K4EuP2S8 (Ibam) / r2SCAN+rVV10 / B/G ratio: 1.63 / longitudinal sound velocity: 4.15 km s⁻¹ / transverse elastic wave velocity vt: 2.41 km s⁻¹ / average elastic wave velocity vm: 2.68 km s⁻¹ / Debye characteristic temperature: 271 K / minimum phonon thermal conductivity: 0.58 W/m·K
GeVO4 (I41md) / r2SCAN+U / shortest Ge–O bond length: 1.88 Å / shortest V–O bond length: 1.88 Å